DFT results

formula	space group	theory	remark	Te2As2Se–Te2P2Se mixing energy (R-3m endmembers as reference) [meV atom⁻¹]
As1 P3 Se2 Te4	Cm, no. 8	B1WC	doubtful: it includes the strain energy of another functional's geometry	3.332
As1 P1 Se1 Te2	C2/m, no. 12	r²SCAN+rVV10	doubtful: it includes the strain energy of another functional's geometry	7.106
As3 P1 Se2 Te4	Cm, no. 8	r²SCAN+D3(BJ)	doubtful: the cell and its end members may not have kept one structure	3.751